Computed values

| Crystal | Space group | System | Theory | Result |
|---|---|---|---|---|
| SnFeNbLi | F-43m | - | optB86b-vdW | formation energy per atom -0.25 eV atom⁻¹ |
| Ni7Pt | P-6m2 | -1.2% biaxial strain in the (0001) plane | PBEsol+DMFT | largest paramagnetic-state d-shell local moment at long times 0.446 μB; largest instantaneous d-shell magnetic moment 1.050 μB; quasiparticle mass enhancement 2.270 |
| NbVTi2O8 | C222 | - | MACE-MPA-0 (machine-learned potential) | volume 12.4 Å3/atom |
| Ag3Pt3La2 | Amm2 | - | optB88-vdW | formation energy per atom -0.58 eV atom⁻¹ |
| Mn6Si3Ge | R3m | at 6 GPa | DFT-PBEsol | magnetic moment per atom 0.58 μB/atom |
| RbKZnTe | F-43m | - | DFT-r2SCAN | calculated band-gap energy 2.07 eV |
| NiCoZr2Si2 | C2/m | -0.75% uniaxial strain along [100] | DFT-r2SCAN | volume 14.6 Å3/atom |
| MnRhNiIn | Pmmm | - | DFT-r2SCAN | magnetic moment per atom 1.21 μB/atom |
| C6Al2Cl10N2S4 | P-1 | at 3 GPa | HISS | calculated lowest direct bandgap 1.760 eV |
| Al6Cu3Ru | P3m1 | - | DFT-HSE06 | average DOS within approximately ±0.2 eV of the Fermi level 0.168 states/eV per atom |
| Nb6MoNi5 | Immm | - | mTASK | average DOS within approximately ±0.4 eV of the Fermi level 1.035 states/eV per atom |
| LuVAsO | Pmma | - | B1WC | calculated band-gap energy 1.13 eV |